formula; space group; case; theory; result; experiment
tungstenite (WS2); #194; -; r2SCAN+rVV10; formation enthalpy -0.9 eV/atom; formation enthalpy = -259.4 kJ/mol (hexagonal, 298 K)
Hf3Co4Zn; #166; -; r2SCAN; mean atomic volume 15 A^3/atom; -
Zn2PI; Pna21; -; r2SCAN; magnetization M 0.0 μB/atom; -
NaCu2Te2; #164; -; r2SCAN, from the optical spectrum; Drude plasma frequency 3.04 eV; -
Zr2Mo2C3; #166; spin-orbit: if heavy; r2SCAN; "electrical resistivity due to phonon scattering at 300 K in the direction of highest conductivity (r²SCAN plus any spin-orbit coupling correction) 30.47 uOhm cm; resistivity along the most resistive direction divided by that along the least resistive (r²SCAN, any spin-orbit correction included) 1.06; r2SCAN Ziman electron-phonon resistivity at 77 K, SOC-corrected where applicable 3.63 uOhm cm; temperature coefficient of the phonon-limited resistivity at 300 K (r2SCAN, with any spin-orbit correction) 0.425 % per K; electron transport relaxation time τ_tr at 300 K (Drude model, r2SCAN, incl. any SOC correction) 6.4 fs; Drude plasma frequency from r2SCAN, SOC-corrected where applicable 4.98 eV"; -
GaAlP2; #115; temperature: 300, grain: 20; PBEsol; κ_lat,c (300 K, BTE, PBEsol) 39.60 W/(m K); -
K2Ti2O5; #12; -; HSE06; mean atomic volume 16 A^3/atom; -
VPd6Al; P4/mmm; (111) surface; r2SCAN; surface energy γ 1.8 J/m²; -
(011)-oriented Sc5Al2O2 surface; #74; -; r2SCAN; surface energy γ 1.2 J/m²; -
Ho5TeS4; #166; -; r2SCAN+rVV10; "modulus of rigidity (G) 47 GPa; modulus of elasticity 123 GPa"; -
Zr2GaN; #194; -; phonons alone in r2SCAN, at 300 K; "electron λ_mfp (300 K, r2SCAN, any SOC correction applied) 6.5 nm; intrinsic (phonon-limited) resistivity ρ at 300 K 29.41 uOhm cm"; -
La2PSe; #166; -; r2SCAN; "electrical resistivity of a square nanowire 8 nm wide at 300 K (r2SCAN, with any SOC correction) 44.3 uOhm cm; electron transport relaxation time τ_tr at 300 K (Drude model, r2SCAN, incl. any SOC correction) 14.4 fs; r2SCAN Ziman electron-phonon resistivity at 77 K, SOC-corrected where applicable 3.42 uOhm cm; Drude plasma frequency from r2SCAN, SOC-corrected where applicable 4.01 eV; temperature coefficient of the phonon-limited resistivity at 300 K (r2SCAN, with any spin-orbit correction) 0.361 % per K; resistivity along the most resistive direction divided by that along the least resistive (r²SCAN, any spin-orbit correction included) 1.19"; -